First-principles data

We ran HSE06-D3(BJ)//r2SCAN+rVV10 with a ωB97M-V cluster correction on the reaction O-SiH(OH)2* + H2O → O-Si(OH)3* + H2 (co-reactant's ligand exchange; following O-H* + SiH(NMe2)3 → O-SiH(NMe2)2* + HNMe2 and then O-SiH(NMe2)2* + H2O → O-SiH(NMe2)(OH)* + HNMe2 and then O-SiH(NMe2)(OH)* + H2O → O-SiH(OH)2* + HNMe2; the grafted Si is bonded to one O of the surface) on α-cristobalite SiO2(101) slab with 4.9 single Si–OH groups per square nanometer of surface (1.63 nm² cell) (remark: r2SCAN+rVV10 missed its lab check on barriers; a higher saddle may lie on the way) and found that its Ea (from the adsorbed state) is 2.04 eV, its transition-state energy relative to the separated reactants is 1.30 eV and its activation barrier for the reverse reaction, starting from the adsorbed products is 2.25 eV.